r2SCAN+D4 run on Bi4GeTe7 [P-3m1] finished: crystal density = 7.36 g/cm3, formation energy with respect to competing phases = 15 meV/atom; vs experiment: density = 7.61 g/cm³ (hexagonal)
r2SCAN run on AlZnSbTe [R3m] finished: crystal density = 4.88 g/cm3, formation energy with respect to competing phases = 9 meV/atom, cohesive energy per atom = 2.87 eV atom⁻¹
r2SCAN+rVV10 run on InSbS [C2/m] finished: crystal density = 5.05 g/cm3, formation energy with respect to competing phases = 57 meV/atom, cohesive energy per atom = 3.27 eV atom⁻¹
r2SCAN+rVV10 run on Ga3In2As3S3 [Pmm2] finished: crystal density = 4.69 g/cm3, formation energy with respect to competing phases = 35 meV/atom, cohesive energy per atom = 3.54 eV atom⁻¹
r2SCAN run on gamma-CuTi-type AgZr finished: crystal density = 8.26 g/cm3, formation energy with respect to competing phases = -27 meV/atom, cohesive energy per atom = 4.40 eV atom⁻¹, density of states at the Fermi level = 0.55 per eV per atom
r2SCAN+rVV10 run on Al4SnO7 [Pmn21] finished: crystal density = 3.53 g/cm3, formation energy with respect to competing phases = 142 meV/atom, cohesive energy per atom = 6.11 eV atom⁻¹
r2SCAN run on Au3CsSi2 [Pmmn] finished: crystal density = 9.11 g/cm3, formation energy with respect to competing phases = 19 meV/atom, cohesive energy per atom = 3.63 eV atom⁻¹, density of states at the Fermi level = 0.10 per eV per atom
r2SCAN+rVV10 run on CaK4Br6 [R-3c] finished: crystal density = 3.06 g/cm3, formation energy with respect to competing phases = 8 meV/atom, cohesive energy per atom = 3.42 eV atom⁻¹